Computed values

| crystal | symmetry | case | functional | remark | result |
|---|---|---|---|---|---|
| Mn2Fe5Pd | Imm2 | - | HISS | not the ground state | calculated band-gap energy 0.00 eV |
| α-Pd3Nb | - | P = 4 GPa | PBEsol | - | electronic density of states near the Fermi level (within about 0.2 eV) 0.458 states/eV per atom; average band velocity magnitude at EF 4.639 10⁵ m/s |
| AsCl5 | P21/c | - | optB88-vdW | doubtful: it includes the strain energy of another functional's geometry | enthalpy of formation -0.60 eV atom⁻¹ |
| RbZn2Cl5 | C2 | - | WC | - | mean atomic volume 26.6 Å^3/atom |